First-principles data

| crystal | symmetry | case | functional | remark | result |
|---|---|---|---|---|---|
| orthorhombic Zr-Pd-Au-Al compound Zr3PdAu5Al3 | Imm2 | - | r2SCAN+SOC | doubtful: it includes the strain energy of another functional's geometry | excess enthalpy over a mechanical mixture of Fm-3m ZrAu2Al and Fm-3m ZrPd2Al -15.38 meV/atom |
| orthorhombic GaAlPSb | P2221 | - | PET-MAD-S 1.6 (machine-learned potential) | - | atomic volume 24.5 Å³/atom |
| orthorhombic InGaPSb | Pmm2 | - | PBEsol | - | lowest q = 0 optical phonon frequency ν_opt (minus sign if imaginary) 28.70 cm^-1 |
| tetragonal Li2ZnGeTe4 | I-42m | - | r2SCAN | - | CBM effective mass 0.25 m_e |
| rhombohedral magnesium zinc oxide (Mg3Zn4O7) | R3m | ε_biax = +3% in the (0001) plane, all other strains zero | PBEsol | doubtful | relative permittivity ε_r (electronic contribution, averaged over directions) 4.261; n_∞ (orientational average) 2.064 |
| PtNiAl2 | I-4m2 | - | HSE06 | - | electronic density of states near the Fermi level (within about 0.2 eV) 0.183 states/eV per atom; mean Fermi speed 9.911 10⁵ m/s |
| hexagonal V4GaSiC2 | P-6m2 | - | HSE06 | without LO-TO splitting | highest Γ-point phonon frequency 695 cm^-1 |
| hexagonal Co-Pt-Cu compound CoPt5Cu6 | P-62m | - | r2SCAN | - | net spin moment 0.19 Bohr magnetons per atom |